Task: estimate the r2SCAN+rVV10 result for a single Ru adatom on Ta(110) under 1.5% of biaxial compression (remark: not checked against measurements).
Answer: ΔE_hop, easy direction 0.647 eV

Q: What does HSE06 hybrid DFT give for the V_Ga defect in monoclinic Ga2O3 (at the Ga site with 4 O neighbors (average distance 1.84 Å), spin moment 3 μB in the +2 charge state and 2 μB in the +1 charge state) (remark: the same atoms are lower as another defect; the spin is unsure)?
A: The total mass-weighted distortion ΔQ (+2/+1) is 2.87 amu^½ Å and the largest shift in atomic position between the relaxed +2 and +1 charge states is 0.26 angstrom.

Task: estimate the DFT-LDA result for Sn-doped rutile TiO2 (1 Sn replacing Ti in 8 formula units) ((001) film at -2% biaxial strain, space group Immm, the ideal rutile cell's axes a ≤ b, single domain at 0 K and fixed strain) (remark: the same calculation in r2SCAN+rVV10 missed its lab check; functionals give different space groups; undoped rutile TiO2 comes out much too soft).
Answer: out-of-plane dielectric constant between fields of ±1 MV/cm 140, out-of-plane induced polarization at 1 MV/cm 12.33 μC/cm2 and electrostatic energy density stored at 1 MV/cm along the film normal 5.80 J/cm³

Task: estimate the r2SCAN on a learned potential's geometries result for an added oxygen atom in amorphous W36Si14N50 (mean across supercells) (remark: a learned potential made the glass; too high, as those sites weren't relaxed in DFT).
Answer: median energy of its other sites above the most stable 3.92 eV

Q: What does r2SCAN with semicore states give for an O atom (bonded to 2 In and 1 Ga at 1.82 to 2.19 Å) in amorphous In-Ga-Zn oxide (In:Ga:Zn = 1:1:4) (defect-free, quenched sample 1) (remark: such values missed their lab check; a learned potential made the glass)?
A: The C_Q (e²qQ/h) of ¹⁷O is 4.22 MHz.

Task: estimate the HSE06 hybrid DFT result for ZrO2 in the polar orthorhombic Pca2_1 structure with Gd replacing 6.25% and Ce replacing 3.12% of the cations, charge-balanced by vacancies on 1.56% of the O sites (fully relaxed, single Zr29Gd2CeO63 SQS) (remark: not checked against measurements).
Answer: lattice constant a 5.289 angstrom, lattice parameter b 5.092 angstrom and c lattice parameter 5.128 angstrom

Q: What does DD-r2SCAN give for H_i–V_Ge in diamond-cubic Ge (spin-polarized, total moment 0 μB at charge state -1 and 1 μB at charge state -2) (remark: the spin is unsure; depends on the cell's size; such values missed their lab check)?
A: The photoluminescence linewidth at 0 K for recombination of a conduction-band electron with the defect in charge state -1 is 0.05 eV and the luminescence band width at 0 K for capture of a hole by the defect with charge -2 is 0.04 eV.

Task: estimate the PBEsol (partly with r2SCAN force constants) + T-matrix and Boltzmann transport result for the Au_In defect in ZnInGaO4 [R3m, No. 160] (modeled as ordered, 1 x 10^20 defects per cm^3 of charge +2, ignoring phonon scattering by free carriers, mean over all directions) (remark: the same calculation in r2SCAN missed its lab check on dopants that give free carriers; the change in the bonds probably reaches beyond the atoms calculated; the real, disordered material conducts heat much less well).
Answer: lattice thermal conductivity at 300 K with defect scattering from the mass difference only 20.9 W/m·K